[DFT (r2SCAN)] ZnGa12Al6 in #148: ω_p = 6.24 eV, root mean square (RMS) electron velocity on the Fermi surface = 8.75 ×10⁵ m/s, λ × ρ_0 = 11.7 ×10⁻¹⁶ Ω m², minimum plasma frequency = 6.06 eV, largest principal value of ω_p = 6.58 eV, figure of merit ρλ along the optimal transport axis = 10.6 ×10⁻¹⁶ Ω m²
[DFT (r2SCAN)] BaRhCuSb2 in #129: ω_p = 4.30 eV, root mean square (RMS) electron velocity on the Fermi surface = 6.06 ×10⁵ m/s, λ × ρ_0 = 17.1 ×10⁻¹⁶ Ω m², minimum plasma frequency = 2.84 eV, largest principal value of ω_p = 4.86 eV, figure of merit ρλ along the optimal transport axis = 13.6 ×10⁻¹⁶ Ω m²
[DFT (r2SCAN)] V5Cr3 in #123: ω_p = 6.14 eV, root mean square (RMS) electron velocity on the Fermi surface = 4.31 ×10⁵ m/s, λ × ρ_0 = 5.97 ×10⁻¹⁶ Ω m², minimum plasma frequency = 5.08 eV, largest principal value of ω_p = 6.61 eV, figure of merit ρλ along the optimal transport axis = 5.11 ×10⁻¹⁶ Ω m²
[DFT (r2SCAN)] Ti2Mo2Rh in #139: ω_p = 3.82 eV, root mean square (RMS) electron velocity on the Fermi surface = 4.67 ×10⁵ m/s, λ × ρ_0 = 17.9 ×10⁻¹⁶ Ω m², minimum plasma frequency = 2.33 eV, largest principal value of ω_p = 4.38 eV, figure of merit ρλ along the optimal transport axis = 13.4 ×10⁻¹⁶ Ω m²
[DFT (r2SCAN)] Ba3MgAg3 in #12: ω_p = 2.40 eV, root mean square (RMS) electron velocity on the Fermi surface = 3.42 ×10⁵ m/s, λ × ρ_0 = 31.5 ×10⁻¹⁶ Ω m², minimum plasma frequency = 2.13 eV, largest principal value of ω_p = 2.65 eV, figure of merit ρλ along the optimal transport axis = 27.0 ×10⁻¹⁶ Ω m²
[DFT (r2SCAN)] Ca3Au4Bi in R-3m: ω_p = 3.42 eV, root mean square (RMS) electron velocity on the Fermi surface = 5.18 ×10⁵ m/s, λ × ρ_0 = 23.1 ×10⁻¹⁶ Ω m², minimum plasma frequency = 3.15 eV, largest principal value of ω_p = 3.55 eV, figure of merit ρλ along the optimal transport axis = 21.4 ×10⁻¹⁶ Ω m²
[DFT (r2SCAN)] Ni3AlB in P63/mmc: ω_p = 4.25 eV, root mean square (RMS) electron velocity on the Fermi surface = 3.66 ×10⁵ m/s, λ × ρ_0 = 10.5 ×10⁻¹⁶ Ω m², minimum plasma frequency = 4.17 eV, largest principal value of ω_p = 4.29 eV, figure of merit ρλ along the optimal transport axis = 10.3 ×10⁻¹⁶ Ω m²
[DFT (r2SCAN)] Nb9Te2S3 in #11: ω_p = 1.89 eV, root mean square (RMS) electron velocity on the Fermi surface = 2.36 ×10⁵ m/s, λ × ρ_0 = 34.6 ×10⁻¹⁶ Ω m², minimum plasma frequency = 1.44 eV, largest principal value of ω_p = 2.18 eV, figure of merit ρλ along the optimal transport axis = 26.7 ×10⁻¹⁶ Ω m²
[DFT (r2SCAN)] Ti2Ir6B in P4/mmm: ω_p = 4.22 eV, root mean square (RMS) electron velocity on the Fermi surface = 5.34 ×10⁵ m/s, λ × ρ_0 = 15.2 ×10⁻¹⁶ Ω m², minimum plasma frequency = 3.47 eV, largest principal value of ω_p = 4.55 eV, figure of merit ρλ along the optimal transport axis = 13.1 ×10⁻¹⁶ Ω m²
[DFT (r2SCAN)] Sc2Rh12Si7 in #147: ω_p = 2.43 eV, root mean square (RMS) electron velocity on the Fermi surface = 3.32 ×10⁵ m/s, λ × ρ_0 = 29.6 ×10⁻¹⁶ Ω m², minimum plasma frequency = 2.20 eV, largest principal value of ω_p = 2.83 eV, figure of merit ρλ along the optimal transport axis = 22.7 ×10⁻¹⁶ Ω m²
[DFT (r2SCAN)] Y6Ir5Al7 in #193: ω_p = 1.67 eV, root mean square (RMS) electron velocity on the Fermi surface = 2.13 ×10⁵ m/s, λ × ρ_0 = 40.5 ×10⁻¹⁶ Ω m², minimum plasma frequency = 1.52 eV, largest principal value of ω_p = 1.95 eV, figure of merit ρλ along the optimal transport axis = 30.8 ×10⁻¹⁶ Ω m²
[r2SCAN+rVV10] Ca6PtTe2 in #189: ω_p = 0.97 eV, root mean square (RMS) electron velocity on the Fermi surface = 1.53 ×10⁵ m/s, λ × ρ_0 = 88.2 ×10⁻¹⁶ Ω m², minimum plasma frequency = 0.92 eV, largest principal value of ω_p = 0.99 eV, figure of merit ρλ along the optimal transport axis = 83.7 ×10⁻¹⁶ Ω m²